First-principles data

r2SCAN + T-matrix and Boltzmann transport predicts that Zn_Ge in zincblende GeSi (ordered model, charge -2, no free-carrier scattering) (remark: this method missed its lab check on dopants that give free carriers; the real, disordered material conducts heat much less well) has a threshold defect concentration (lowering the lattice thermal conductivity at 300 K by 10%) of 2.1e+19 cm⁻³ and a threshold defect concentration (lowering the lattice thermal conductivity at 300 K by 50%) of 3.1e+20 cm⁻³.

r2SCAN+rVV10 gives one H2 molecule in Al2O3 with an amorphous structure (remark: not checked against measurements; a learned potential made the glass) a solution energy at the lowest site (from the free gas, negative if bound, median over 5 cells) of 0.08 eV and a solution energy at the lowest site with zero-point energy (from the free gas, negative if bound, median over 5 cells) of 0.21 eV.

ωB97M-V/SMD//B3LYP-D4 gives the second transition state for Si–N bond breaking in aqueous silicon nitride etching by H2O with the aid of H3PO4 (cluster model Si(NH2)3-NH2) (3 further explicit waters, etchant at 1 mol/L, associative path; at this point: H transfer) a Si-N Wiberg bond order (bond to the leaving group) of 0.50, an intrinsic atomic orbital charge on the central Si of 1.73 e and an intrinsic atomic orbital charge on the leaving N of -0.78 e.

GGA-PBEsol predicts that Ta_2 cluster on the clean m-HfO2(-111) surface (lowest form found, unreacted with the surface) (remark: the same calculation in r2SCAN+rVV10 missed its lab check; rests on an intact structure that is metastable against reacting with the surface; a cluster reacted with the surface in this method; the heaped form may be barely stable, or a saddle) has a binding energy per atom against isolated adatoms (positive if bound) of 1.35 eV, an energy to detach one atom as an isolated adatom of 2.70 eV, an energy per atom relative to the bulk metal of 3.60 eV and a binding energy per atom against free atoms (positive if bound) of 5.33 eV.

r2SCAN with half a core hole gives the O atom (of those within 4 Å) whose 1s level changes most at an O vacancy (charge 0) in amorphous 1:1:4 indium-gallium-zinc oxide (remark: such values missed their lab check; a learned potential made the glass; some sites may ionize in a larger cell; some sites include a lasting rearrangement of the glass) an onset of the O K-edge absorption (where the cross-section reaches 0.25 Mb, with 1 eV broadening, calibrated to ZnO's measured peak, mean over 16 sites) of 531.67 eV, an onset of the O K-edge absorption (where the cross-section reaches 0.25 Mb, with 1 eV broadening, calibrated to ZnO's measured peak, lowest of 16 sites) of 530.98 eV, an onset of the O K-edge absorption (where the cross-section reaches 0.25 Mb, with 1 eV broadening, calibrated to ZnO's measured peak, highest of 16 sites) of 532.42 eV, a scatter (1σ) of the onset of the O K-edge absorption (over 16 sites) of 0.44 eV, an onset of the O K-edge absorption (where the cross-section reaches 0.25 Mb, with 1 eV broadening, calibrated to ZnO's measured peak, mean over the 4 sites where it's bonded to 1 Ga and 3 Zn) of 532.18 eV and an onset of the O K-edge absorption (where the cross-section reaches 0.25 Mb, with 1 eV broadening, calibrated to ZnO's measured peak, mean over the 4 sites where it's bonded to 4 Zn) of 531.62 eV.

r2SCAN ΔSCF on r2SCAN+rVV10 geometries gives a Ta atom (in C8H24N4Ta; bonded to 4 N, and to 2 Ru and 2 Al of the surface) of reacted Ta(NMe2)5 (split into C8H24N4Ta (on Al and Ru), C2H5N (on Al and Ru) and H (on Ru)) on clean RuAl(110) surface (coverage 1.00 per nm²) (remark: not checked against measurements; other products may be lower; less sure for a transition metal in a compound) a core-level Ta 4f7/2 binding-energy shift (relative to Ta bonded to 5 N in gaseous Ta(NMe2)5, after adding the adsorbate-free surface's work function) of -0.67 eV, an initial-state part of the Ta 4f7/2 shift (relative to Ta bonded to 5 N in gaseous Ta(NMe2)5, after adding the adsorbate-free surface's work function) of 1.69 eV and a final-state (screening) part of the Ta 4f7/2 shift (relative to Ta bonded to 5 N in gaseous Ta(NMe2)5, after adding the adsorbate-free surface's work function) of -2.36 eV.

r²SCAN gives rock-salt GaN doped with 16.7 at.% In (cation basis) (stress-free, one quasi-random Ga40In8N48 cell) (remark: the same calculation in r2SCAN+rVV10 missed its lab check) an energy relative to the wurtzite phase of 876.7 meV per formula unit.

r2SCAN on PBEsol geometries predicts that antisite disorder in PtAl (P213) (long-range order parameter 0.75, where 1 is ordered and 0 random) has a rough share of the projected density of states at the Fermi level (on Al) of 12 % and a rough share of the projected density of states at the Fermi level (on Pt) of 88 %.

rev-vdW-DF2//r2SCAN+rVV10 predicts that the etch step (*N)2(*NH)SiF + H2O(g) → (*N)2SiF(OH)···*NH2 (H2O adding across the Si-N back bond (to *NH)) on (0001)-oriented β-Si3N4 covered by OH and NH species at respective areal densities of 6.0 and 6.0 per nm² (1.50 nm² cell) (remark: r2SCAN+rVV10 missed its lab check on barriers; the surface is metastable, as it has a lower form) has an activation barrier (from the adsorbed state) of 1.78 eV, a transition-state energy (relative to the separated reactants) of 1.24 eV and a reverse barrier of 0.68 eV.

PBEsol + defect scattering theory gives Ge_Co in CoSi (P213) (remark: not checked against measurements; only the initial slope, as a whole at.% may add far less; may not be converged with the cell's size) a residual resistivity in the dilute limit of 2230 μΩ cm per at.%.

ωB97X-D3(BJ) predicts that gaseous AlH(OSiH3) (name: hydrido(siloxo)aluminium) has a zero-point energy of 0.960 eV, a lowest harmonic wavenumber of 47 cm-1 and a highest harmonic wavenumber of 2251 cm-1.

TASK on r2SCAN geometries predicts that hafnium-doped R3m InGaZnO4 with a dopant concentration of 3.1×10²¹ cm⁻³ (25% of the zinc sites) (crystal with Ga and Zn in separate layers, periodic array of neutral dopants, at the undoped r2SCAN lattice, no spin-orbit coupling) (remark: the same calculation in HSE06 missed its lab check) has an optical effective mass of the electrons of 0.789 m_e and a unscreened plasma energy of 3.27 eV.

LAK on r2SCAN geometries gives an In atom (bonded to 5 O; 2.48 Å from the defect) at interstitial H (charge +1; as a hydroxyl; nearest metals Zn at 2.3 Å, In at 2.5 Å, In at 2.6 Å, Ga at 2.8 Å and Zn at 3.0 Å) in glassy InGaZnO4 (remark: such values missed their lab check, which had only other elements; a learned potential made the glass) a quadrupole coupling C_Q of ¹¹⁵In of 272 MHz.

harmonic transition-state theory on optB88-vdW//rev-vdW-DF2 predicts that the formation of RuCl(CO)3* and SiCl4* from RuCl2(CO)3* and SiCl3* on the Ru/Si-terminated (110) facet of CsCl-structured RuSi (remark: the same calculation in rev-vdW-DF2 missed its lab check on barriers; only an estimate, as no saddle converged; further bonds break past the saddle) has a log10 of the forward rate constant in s⁻¹ (200 °C, per site at unit coverages) of 4.5, a log10 of the forward rate constant in s⁻¹ (300 °C, per site at unit coverages) of 6.1, a log10 of the forward rate constant in s⁻¹ (400 °C, per site at unit coverages) of 7.3 and a log10 of the backward rate constant in s⁻¹ (300 °C, per site at unit coverages) of 13.1.

r2SCAN+rVV10 predicts that polar orthorhombic HfO2 (space group Pca2_1) with 3.12% of the cations replaced by Gd and 1.56% of the anions replaced by F (stress-free, one quasi-random Hf31GdO63F cell, uniform polarization reversal through the tetragonal structure) (remark: this method missed its lab check; real films switch at far lower fields) has an intrinsic coercive field from the path's steepest slope (forward) of 18.6 MV/cm and an intrinsic coercive field from the path's steepest slope (backward) of 18.6 MV/cm.

scalar-relativistic LDA predicts that the Cs + Pb system (two neutral atoms in free space) (lowest electronic state found, relative to the separate atoms) (remark: not checked against measurements) has an interaction energy (0.9 Å apart) of 607.8 eV, an interaction energy (1 Å apart) of 387.6 eV and an interaction energy (1.1 Å apart) of 252.0 eV.